DFT results

| Compound | Symmetry | Case | Functional | Remark | Result |
|---|---|---|---|---|---|
| clean (110) surface of tungsten | - | reaction Hf(OiPr)4 → C12H27HfO4* + H* (by C-H scission; Hf(OiPr)4 = tetraisopropoxohafnium) at a full inhibitor layer of acetic acid (bound by AcOH → C2H3O2* + ½ H2; 7.4 per nm²), in-plane cell area 1.48 nm², pressure of the gas 10 Pa | transition-state theory on r2SCAN+rVV10 | not checked against measurements; from a constrained structure, not a true saddle; the final products' energy is unknown; the inhibitors move aside, over an unknown barrier; with estimated vibrations | log10(net TOF / s⁻¹) at 150 °C, without competing reactions -44.4; log10(net TOF / s⁻¹) at 250 °C, without competing reactions -37.2; log10(net TOF / s⁻¹) at 350 °C, without competing reactions -32.2 |
| a-InGaZnO<sub>4</sub> (low density, 5.24 g/cc) | - | O atom (neighbours Ga at 1.84 Å (which has 4 O), Ga at 1.84 Å (4 O), In at 2.50 Å (5 O); 2.35 Å from the defect) at interstitial H (charge -1; as H on metal; nearest metals In at 1.8 Å, In at 1.9 Å, Zn at 2.6 Å, Ga at 2.8 Å and In at 3.4 Å) | HSE06 ΔSCF on r2SCAN geometries | not checked against measurements; a learned potential made the glass; usually not the lowest form at this charge; includes a lasting rearrangement of the glass; without the cell's charged background, about 0.2 eV higher per unit of positive charge | O 1s binding energy relative to the average for oxygen in the defect-free film -0.14 eV |
| amorphous indium gallium zinc oxide with an atomic ratio of In:Ga:Zn = 2:1:1 | - | O atom (bonded to 1 In, 1 Ga and 1 Zn; 3.13 Å from the defect) at interstitial H (charge -1; as a hydroxyl; nearest metals Zn at 2.5 Å, Ga at 2.8 Å, In at 2.8 Å, In at 3.0 Å and In at 3.0 Å) | HSE06 on r2SCAN geometries | such values missed their lab check; a learned potential made the glass; it may ionize in a larger cell; metals trap two of the electrons, and in HSE06 such forms are almost never as stable as charge +1 | ¹⁷O quadrupolar coupling constant C_Q 4.12 MHz |
| substrate-free HfO<sub>2</sub> film 5 cation layers thick, cut parallel to the (110) plane of the cubic Fm-3m crystal | - | bare slab, symmetry preserved | r2SCAN+rVV10 | this method missed its lab check; keeps its phase only while its symmetry is held | cation layer 1–2 spacing change vs. bulk (layer 1 at surface, avg. of both sides) -19.2 %; cation layer 2–3 spacing change vs. bulk (layer 1 at surface, avg. of both sides) 7.6 % |
| amorphous SiO2 with 4.1 OH per nm² | - | reaction O-H* + MoCl5 → O-MoCl4* + HCl at a full inhibitor layer of benzotriazole (bound by benzotriazole + OH* → C6H4N3* + H2O; 2.1 per nm²), 1.45 nm² cell | HSE06-D3(BJ)//r2SCAN+rVV10 | not checked against measurements; one patch of a glass that a learned potential made; the slab has a lower form | transition-state energy relative to the separated reactants 0.02 eV; reaction barrier from the adsorbed state 1.06 eV; TS energy on the inhibited surface relative to that on the uninhibited surface, each at its best site 0.53 eV; ΔE<sub>rxn</sub> (separated reactants → adsorbed products) -0.27 eV; net reaction energy with reactants and products at infinite separation -0.37 eV |
| the reactant complex of the gas-phase ligand exchange SnCl2 + AlH3 → SnHCl + AlH2Cl | - | singlet | ωB97X-D3(BJ) | - | scissile Sn–Cl bond distance 2.33 Å; Mayer bond order (MBO) of the Sn–Cl bond cleaved during the reaction 1.01; scissile Al–H bond distance 1.65 Å; Mayer bond order (MBO) of the Al–H bond cleaved during the reaction 0.70; Sn-H internuclear distance for the bond formed in going from reactants to products 2.30 Å; Sn-H Mayer bond order (bond formed by the reaction) 0.24 |
| Si | No. 227 | lattice Si atom given an initial recoil energy, struck atom bonded to 4 Si, 13.1 eV transferred, single event, 144 atoms per cell, 0 K, initial momentum along [-0.46 -1 -0.53], 60° off the direction to a bonded atom, Si lying 4.4 Å downrange at a lateral offset of 0.8 Å | r2SCAN molecular dynamics | - | potential energy increase ΔU with respect to the ideal lattice after 37.62 fs 8.92 eV; potential energy increase ΔU with respect to the ideal lattice after 55.17 fs 9.54 eV |
| molybdenite (MoS<sub>2</sub>) | No. 194 | C substituting for S | DFT-HSE06 | - | charge-state transition level (0/−1) referenced to the VBM 0.67 eV; charge-state transition level (0/−1) under the CBM 0.77 eV |